DFT results

Crystal  Symmetry  Case  Method  Remark  Result
cubic Y<sub>2</sub>O<sub>3</sub>  -  Hf incorporated on the Y sublattice (HfY), on the Y site with 6 O neighbours at a mean 2.28 Å, net spin 0 μB at charge +1 and 1 μB at charge 0, in a metastable form at charge +1  r²SCAN  such energies were too low in their lab check  vertical absorption energy for exciting an electron from the defect at charge 0 to the conduction band 1.56 eV
monoclinic ZrO2  P21/c  Tc on Zr's site, net spin 2 μB at charge -1 and 1 μB at charge -2  HSE06  the spin is unsure; such energies were too low in their lab check  vertical absorption energy for exciting an electron from the defect at charge -2 to the conduction band 1.36 eV
α-quartz SiO<sub>2</sub>  No. 154  complex of Zr incorporated on the Si sublattice and Zr incorporated on the Si sublattice (ZrSi–ZrSi), net spin 0 μB at charge 0 and 1 μB at charge -1, in a metastable form at charge 0  r²SCAN  the same atoms are lower as another defect; the pair isn't bound at some charges; such energies were too low in their lab check  vertical absorption energy for exciting an electron from the defect at charge -1 to the conduction band 2.45 eV; vertical emission energy for radiative capture of a hole by the defect in charge state -1 4.16 eV
monoclinic HfO<sub>2</sub>  No. 14  complex of Ca incorporated on the Hf sublattice and a H interstitial defect (Ca<sub>Hf</sub>–H<sub>i</sub>), net spin 1 μB at charge +2 and 0 μB at charge +1  HISS  the same atoms are lower as another defect; the host also self-traps holes; such values missed their lab check  vertical photoionisation energy for hole release from charge state +2 2.25 eV
InGaZnO<sub>4</sub>  No. 10  complex of W incorporated on the In sublattice and a Zn vacancy defect (WIn–VZn), with its cations ordered, on the In site with 6 O neighbours at a mean 2.19 Å, net spin 0 μB at charge +1 and 1 μB at charge 0  HSE06  such energies were too low in their lab check  vertical absorption energy for exciting an electron from the defect at charge 0 to the conduction band 1.14 eV; vertical emission energy for radiative capture of a hole by the defect in charge state 0 1.88 eV
bixbyite In2O3  Ia-3  Zn on In's site next to a vacancy of In, on the In site with 6 O neighbours at a mean 2.18 Å and the In site with 6 O neighbours at a mean 2.19 Å, net spin 0 μB at charge -2 and 1 μB at charge -3, in a metastable form at charge -2  r²SCAN  one charge is never the lowest (negative U); a lower electronic state was found; the pair isn't bound at some charges; such energies were too low in their lab check  vertical absorption energy for exciting an electron from the defect at charge -3 to the conduction band 1.36 eV
4H-SiC  -  complex of a H interstitial defect and an O interstitial defect (H<sub>i</sub>–O<sub>i</sub>), net spin 1 μB at charge 0 and 0 μB at charge -1, in a metastable form at charge -1  r²SCAN  one charge is never the lowest (negative U); one charge would lose its carrier to a band; such energies were too low in their lab check  vertical absorption energy for exciting an electron from the defect at charge -1 to the conduction band 0.54 eV; vertical emission energy for radiative capture of a hole by the defect in charge state -1 2.07 eV
corundum (Al<sub>2</sub>O<sub>3</sub>)  -  complex of Si incorporated on the Al sublattice and a H interstitial defect (Si<sub>Al</sub>–H<sub>i</sub>), net spin 1 μB at charge -1 and 0 μB at charge -2, in a metastable form at charge -1  HISS  it has rearranged away from the named sites; such values missed their lab check  vertical absorption energy for exciting an electron from the defect at charge -2 to the conduction band 4.56 eV; vertical emission energy for radiative capture of a hole by the defect in charge state -2 4.89 eV
zinc blende ZnS  -  S-on-Zn antisite (SZn), net spin 0 μB at charge 0 and 1 μB at charge -1  r²SCAN  a lower electronic state was found; such energies were too low in their lab check  vertical absorption energy for exciting an electron from the defect at charge -1 to the conduction band 2.03 eV; vertical emission energy for radiative capture of a hole by the defect in charge state -1 0.68 eV
anatase TiO2  I41/amd  N on O's site, net spin 2 μB at charge +3 and 1 μB at charge +2, in a metastable form at charge +3  DD-r²SCAN  one charge is never the lowest (negative U); the host also self-traps holes; such values missed their lab check  vertical photoionisation energy for hole release from charge state +3 3.11 eV
ordered Hf<sub>0.5</sub>Zr<sub>0.5</sub>O<sub>2</sub>  No. 7  N interstitial defect (N<sub>i</sub>), net spin 1 μB at charge +4 and 0 μB at charge +3, in a metastable form at charge +4  DD-r²SCAN  one charge is never the lowest (negative U); the host also self-traps holes; such values missed their lab check  vertical photoionisation energy for hole release from charge state +4 1.91 eV
rutile GeO<sub>2</sub>  -  O vacancy defect (VO), net spin 0 μB at charge +2 and 1 μB at charge +1  DD-r²SCAN  one charge is never the lowest (negative U); such values missed their lab check  vertical absorption energy for exciting an electron from the defect at charge +1 to the conduction band 3.07 eV; vertical emission energy for radiative capture of a hole by the defect in charge state +1 1.93 eV
rutile SnO<sub>2</sub>  -  N incorporated on the O sublattice (NO), net spin 1 μB at charge 0 and 0 μB at charge -1  HISS  such values missed their lab check  vertical absorption energy for exciting an electron from the defect at charge -1 to the conduction band 1.91 eV; vertical emission energy for radiative capture of a hole by the defect in charge state -1 2.14 eV
zinc blende GaAs  -  complex of Be incorporated on the Ga sublattice and an As vacancy defect (BeGa–VAs), net spin 1 μB at charge -1 and 0 μB at charge -2  DD-r²SCAN  one charge is never the lowest (negative U); the pair isn't bound at some charges; such values missed their lab check  vertical absorption energy for exciting an electron from the defect at charge -2 to the conduction band 0.66 eV; vertical emission energy for radiative capture of a hole by the defect in charge state -2 0.69 eV
monoclinic Ga<sub>2</sub>O<sub>3</sub>  -  complex of N incorporated on the O sublattice and a Ga vacancy defect (NO–VGa), on the Ga site with 4 O neighbours at a mean 1.84 Å and the O site with 3 Ga neighbours at a mean 1.87 Å, net spin 1 μB at charge -1 and 0 μB at charge -2, in a metastable form at charge -2  DD-r²SCAN  one charge is never the lowest (negative U); such values missed their lab check  vertical absorption energy for exciting an electron from the defect at charge -2 to the conduction band 2.76 eV
sinoite (Si<sub>2</sub>N<sub>2</sub>O)  -  F incorporated on the O sublattice (FO), net spin 0 μB at charge +1 and 1 μB at charge 0  r²SCAN  one charge is never the lowest (negative U); such energies were too low in their lab check  vertical absorption energy for exciting an electron from the defect at charge 0 to the conduction band 4.38 eV; vertical emission energy for radiative capture of a hole by the defect in charge state 0 1.25 eV
HfSiO4  I41/amd  Sb on Hf's site, net spin 0 μB at charge -3 and 1 μB at charge -4  HISS  one charge is never the lowest (negative U); such values missed their lab check  vertical absorption energy for exciting an electron from the defect at charge -4 to the conduction band 2.38 eV; vertical emission energy for radiative capture of a hole by the defect in charge state -4 5.82 eV
hexagonal La<sub>2</sub>O<sub>3</sub>  No. 164  Co incorporated on the La sublattice (CoLa), net spin 3 μB at charge -1 and 2 μB at charge -2, in a metastable form at charge -2  r²SCAN  it has rearranged away from the named sites; such energies were too low in their lab check  vertical absorption energy for exciting an electron from the defect at charge -2 to the conduction band 2.48 eV
beta-Si3N4  P63/m  O on N's site next to interstitial H, on the N site with 3 Si neighbours at a mean 1.73 Å, net spin 1 μB at charge -1 and 0 μB at charge -2, in a metastable form at charge -2  r²SCAN  one charge is never the lowest (negative U); the pair isn't bound at some charges; such energies were too low in their lab check  vertical absorption energy for exciting an electron from the defect at charge -2 to the conduction band 2.25 eV; vertical emission energy for radiative capture of a hole by the defect in charge state -2 2.73 eV